Calculated properties

aqueous-phase hydrolysis of the Ga-As linkage by water in the Ga(OH)2(H2O)-AsH2 cluster representing GaAs, +6 explicit H2O, pure H2O, hydrolysis by ωB97M-V/C-PCM//B3LYP-D4 (remark: this method missed its lab check; the change with temperature is unreliable; the metal has fewer neighbors than in many solids, so may react far more easily than its film; the metal may hold too few waters; ωB97M-V's barriers on metals are below measured ones) → log10 of the reaction rate per bond in 1/s from the Eyring equation for pure water at 80 °C -1.3, log10 of the reaction rate per bond in 1/s from the Eyring equation for pure water at 160 °C 0.4
aqueous cleavage of the Sn-O bond of Sn(OH)3-OGa(OH)2(H2O) (a cluster model of an oxide of In, Ga, Zn or Sn, such as IGZO or ITO) by F⁻, 3 additional explicit waters, etchant concentration 1 mol/L, via initial coordination of the entering group to the metal by LC-ωPBE-D3(BJ)/SMD//B3LYP-D4 (remark: this method missed its lab check; the change with temperature is unreliable; the metal has fewer neighbors than in many solids, so may react far more easily than its film; the metal may hold too few waters; ωB97M-V's barriers on metals are below measured ones; forms with a further bridge, which can be much lower, were left out) → log₁₀(k_TST/s⁻¹) per bond (80 °C, [etchant] = 1 M) 5.7
Si–N bond cleavage by aqueous NH2O⁻ in the silicon nitride cluster model Si(NH2)3-N(SiH3)2, associative pathway, 3 additional explicit waters, etchant concentration 1 mol/L by LC-ωPBE-D3(BJ)/SMD//B3LYP-D4 (remark: this method missed its lab check; the change with temperature is unreliable; ωB97M-V's Si-N barriers are far below those from measured etch rates) → log₁₀(k_TST/s⁻¹) per bond (80 °C, [etchant] = 1 M) -3.1
aqueous Sc-O scission with H3PO4 as the etching species (Sc(OH)F(H2O)-OSc(OH)2(H2O) cluster for Sc2O3), 3 additional explicit waters, etchant concentration 1 mol/L, via initial coordination of the entering group to the metal by PBE0-D3(BJ)/SMD//B3LYP-D4 (remark: this method missed its lab check; the change with temperature is unreliable; rough, as its top isn't a saddle; the metal has fewer neighbors than in many solids, so may react far more easily than its film; the metal may hold too few waters; ωB97M-V's barriers on metals are below measured ones; forms with a further bridge, which can be much lower, were left out) → log₁₀(k_TST/s⁻¹) per bond (80 °C, [etchant] = 1 M) 9.4, log₁₀(k_TST/s⁻¹) per bond (160 °C, [etchant] = 1 M) 10.2